Simulation summary

Q: What does r2SCAN+rVV10 give for GaLiSSeSi2 in No. 164?
A: The magnetization M is 0.00 Bohr magnetons per atom.

Q: What does DFT-r2SCAN give for BiHf2KPt2Sb2 in No. 156?
A: The magnetization M is 0.00 Bohr magnetons per atom.

Q: What does r2SCAN+rVV10 give for SbSe3Sn in No. 160?
A: The magnetization M is 0.00 Bohr magnetons per atom.

Task: estimate the DFT-r2SCAN result for Na2Si2O5 (sodium disilicate) in No. 14.
Answer: magnetization M 0.00 Bohr magnetons per atom

Task: estimate the DFT-r2SCAN result for PdCd in P63/mmc.
Answer: magnetization M 0.00 Bohr magnetons per atom

Task: estimate the DFT-r2SCAN result for Ti3O5 in Cmcm.
Answer: magnetization M 0.25 Bohr magnetons per atom

Q: What does DFT-r2SCAN give for AlGaTe3 in No. 36?
A: The magnetization M is 0.00 Bohr magnetons per atom.

Task: estimate the DFT-r2SCAN result for BrCl11O6Pd12 in No. 4.
Answer: magnetization M 0.00 Bohr magnetons per atom

Task: estimate the DFT-HSE06 result for Cu3H4Li in No. 62.
Answer: magnetization M 0.00 Bohr magnetons per atom

Task: estimate the r2SCAN+rVV10 result for CsIn2KSb8 in No. 3.
Answer: magnetization M 0.00 Bohr magnetons per atom

Task: estimate the r2SCAN+rVV10 result for CuRhSnZr in No. 216.
Answer: magnetization M 0.00 Bohr magnetons per atom

Q: What does vdW-DF-cx give for Nb2NiSe6 in P-3m1?
A: The magnetization M is 0.00 Bohr magnetons per atom.

Q: What does DFT-HSE06 give for BaSn2O5 in Pbam?
A: The magnetization M is 0.00 Bohr magnetons per atom.

Q: What does DFT-r2SCAN give for Cs2F6FeK in No. 225 (remark: the magnetic order is undecided)?
A: The magnetization M is 0.50 Bohr magnetons per atom.

Q: What does DFT-r2SCAN give for CuNi3O6 in Cmmm?
A: The magnetization M is 0.10 Bohr magnetons per atom.

Q: What does HSEsol give for Cl6Hg2RbTl in No. 123?
A: The magnetization M is 0.00 Bohr magnetons per atom.

Task: estimate the r2SCAN+rVV10 result for CuTe3ThTl in No. 63.
Answer: magnetization M 0.00 Bohr magnetons per atom

Task: estimate the DFT (LDA) result for BeMg4O25Si10 in No. 67.
Answer: magnetization M 0.00 Bohr magnetons per atom

Q: What does r2SCAN+rVV10 give for ZnSnP2 (zinc tin phosphide) in No. 26?
A: The magnetization M is 0.00 Bohr magnetons per atom.

Task: estimate the DFT-r2SCAN result for AgAl3O12Si3Tl2 in No. 173.
Answer: magnetization M 0.00 Bohr magnetons per atom

Task: estimate the r2SCANh result for BeGa2O4 in No. 122.
Answer: magnetization M 0.00 Bohr magnetons per atom

Q: What does DFT-r2SCAN give for Li4MgN20Zr15 in No. 6?
A: The magnetization M is 0.00 Bohr magnetons per atom.

Task: estimate the DFT-r2SCAN result for Co8Sn in I4/mmm.
Answer: magnetization M 1.58 Bohr magnetons per atom

Q: What does DFT-HSE06 give for O6Sc3Y in No. 206?
A: The magnetization M is 0.00 Bohr magnetons per atom.